Calculated properties

[GGA-PBEsol] Ag2 B1 O4 Sc1 in I-4 (remark: without LO-TO splitting): highest zone-center phonon frequency = 848 cm⁻¹